r²SCAN with HSE06 band edges predicts that Zn on Sr's site in Sr2ZnMoO6 (I4/m) has an emission FWHM at 300 K for electron capture in charge state +3 of 0.79 eV. r²SCAN+rVV10 with HSE06 band edges predicts that a missing La atom in La₂MgZnTe₅ (Cmc2₁, orthorhombic) (at (0, 0.11, 0), Wyckoff 4a) (remark: further charges may be stable) has an emission FWHM at 300 K for electron capture in charge state -2 of 0.24 eV. r²SCAN+rVV10 with HSE06 band edges gives interstitial Cd in MgCdTe2 (P3m1) (remark: further charges may be stable) a spectral width of the emission at T = 300 K (h⁺ capture, initial q = 0) of 0.29 eV. r²SCAN with HSE06 band edges predicts that substitutional Cr in Ge (remark: further charges may be stable) has an emission FWHM at 300 K for electron capture in charge state 0 of 0.22 eV.